DFT results

[r²SCAN] rhombohedral Tl3AsO3 (R3m, #160): hole eff. mass (directional harmonic avg.) = 1.027 m_0
[GGA-PBE] orthorhombic tridymite (SiO2) (C2221, #20), under uniaxial strain of +0.5% in the [100] direction (remark: doubtful): hole eff. mass (directional harmonic avg.) = 2.364 m_0
[GGA-PBE] chalcopyrite CdSiAs2 (I-42d, #122): hole eff. mass (directional harmonic avg.) = 0.078 m_0
[GGA-PBE] monoclinic ScInNb2O8 (P2, #3), applied [001]–[010] shear of +3% (remark: doubtful): hole eff. mass (directional harmonic avg.) = 2.518 m_0
[rev-vdW-DF2] Ge4SSe3 (Cc): hole eff. mass (directional harmonic avg.) = 0.510 m_0, ΔE relative to the Pm configuration = -0.480 meV atom⁻¹
[rev-vdW-DF2] monoclinic CuMoP2S6 (C2, #5) (remark: doubtful: the gap is so narrow that the bands may be inverted): hole eff. mass (directional harmonic avg.) = 1.609 m_0
[GFN1-xTB (tight binding)] rhombohedral GeSi6 (R3m, #160), +1% equibiaxial strain in (0001): hole eff. mass (directional harmonic avg.) = 0.299 m_0, elastic strain energy = 2.399 meV atom⁻¹, average in-plane stress (σ_xx + σ_yy)/2 (tensile > 0) = 1.689 GPa
[BLYP] cubic Ti4PdPt3Sn4 (P-43m, #215), applied [110]–[001] shear of +6.75%: hole eff. mass (directional harmonic avg.) = 0.803 m_0
[GLLB-SC] rhombohedral CaCdF4 (R-3m, #166), +1.5% equibiaxial strain in (10-10) (remark: doubtful): hole eff. mass (directional harmonic avg.) = 2.035 m_0
[GGA-PBEsol] cubic IrP3 (Im-3, #204), same cell size and shape as IrAs3 (remark: doubtful: the gap is so narrow that the bands may be inverted): hole eff. mass (directional harmonic avg.) = 0.059 m_0
[GLLB-SC] orthorhombic K2AgBi (Cmcm, #63), under uniaxial strain of +1.5% in the [100] direction (remark: doubtful): hole eff. mass (directional harmonic avg.) = 1.708 m_0
[r²SCAN] tetragonal CSiO4 (I41md, #109), under uniaxial strain of -1.2% in the [110] direction: hole eff. mass (directional harmonic avg.) = 1.987 m_0, elastic strain energy = 0.499 meV atom⁻¹, σ (uniaxial, tension positive) = -1.182 GPa
[LAK] trigonal In3Al2BN6 (P3m1, #156): hole eff. mass (directional harmonic avg.) = 0.491 m_0
[GFN1-xTB (tight binding)] Ag4FCl3 (P4/mmm), -1% biaxial strain in the (110) plane: hole eff. mass (directional harmonic avg.) = 1.108 m_0, elastic strain energy = 1.490 meV atom⁻¹, average in-plane stress (σ_xx + σ_yy)/2 (tensile > 0) = -1.223 GPa
[LDA] orthorhombic ordered Zr0.25Ti0.75O2 (C222, #21) (remark: doubtful): hole eff. mass (directional harmonic avg.) = 2.367 m_0
[LDA] Ge2SSe (Pmn21) (remark: doubtful): hole eff. mass (directional harmonic avg.) = 0.486 m_0
[PBE+D3(BJ)] rhombohedral Bi2Te3 (R-3m, #166), -1.5% equibiaxial strain in (0001): hole eff. mass (directional harmonic avg.) = 0.057 m_0, elastic strain energy = 3.368 meV atom⁻¹, average in-plane stress (σ_xx + σ_yy)/2 (tensile > 0) = -1.031 GPa [experiment: unstrained Bi2Te3 (R-3m): hole mass = 0.21 m_e (300 K)]
[rev-vdW-DF2] Hf2ZrS6, sheet, biaxially strained in plane by -2%: hole eff. mass (directional harmonic avg.) = 0.244 m_0
[GGA-PBE] hexagonal LiScO2 (P63/mmc, #194): hole eff. mass (directional harmonic avg.) = 1.153 m_0
[LDA] RuFe3C4 (R3), -0.75% biaxial strain in the (11-20) plane (remark: doubtful: the gap is so narrow that the bands may be inverted): hole eff. mass (directional harmonic avg.) = 1.835 m_0
[rSCAN] hexagonal ordered Ge1.5Si1.5N4 (P-6, #174) (remark: doubtful): hole eff. mass (directional harmonic avg.) = 5.623 m_0
[GGA-PBE] tetragonal ScNbO4 (P-4m2, #115), at p = 12 GPa: hole eff. mass (directional harmonic avg.) = 1.115 m_0
[rSCAN] orthorhombic HfSi2O6 (C222, #21) (remark: doubtful): hole eff. mass (directional harmonic avg.) = 2.304 m_0
[rSCAN] rhombohedral ordered AlP0.5As0.5 (R3m, #160): hole eff. mass (directional harmonic avg.) = 0.304 m_0